Simulation summary

crystal & space group & method & result \\
\hline
C$_{12}$H$_{6}$KN$_{4}$O$_{2}$S & P2$_{1}$/m & r²SCAN+rVV10 & NN C–H separation 1.08 Å; NN C–N separation 1.33 Å; shortest C–C distance 1.37 Å; NN O–S separation 1.46 Å; NN K–O separation 2.73 Å \\
LiMnPu2O8 & Cmmm & r2SCAN & NN Mn–O separation 1.85 Å; NN Pu–O separation 1.91 Å; NN Li–O separation 1.96 Å \\
Cs$_{9}$InO$_{4}$ & I4/mcm & r²SCAN+rVV10 & NN In–O separation 2.08 Å; NN Cs–O separation 2.82 Å; shortest Cs–Cs distance 4.13 Å \\
AsBa$_{3}$S & P2$_{1}$/m & r²SCAN+rVV10 & NN Ba–S separation 3.14 Å; NN Ba–As separation 3.32 Å \\
Ca$_{5}$F$_{2}$N$_{4}$Ta & Amm2 & r2SCAN & NN Ta–N separation 1.95 Å; NN Ca–N separation 2.27 Å; NN Ca–F separation 2.36 Å \\
K$_{2}$Np$_{2}$O$_{7}$Tl & Cc & r2SCAN & NN Np–O separation 1.91 Å; NN K–O separation 2.65 Å; NN Tl–O separation 3.04 Å \\
Cs3Ca2Cl6 & I4/mmm & r²SCAN+rVV10 & NN Ca–Cl separation 2.70 Å; NN Cs–Cl separation 3.39 Å \\
AgF$_{6}$RhTl & P312 & r2SCAN & NN Rh–F separation 1.93 Å; NN Ag–F separation 2.40 Å; NN Tl–F separation 2.73 Å \\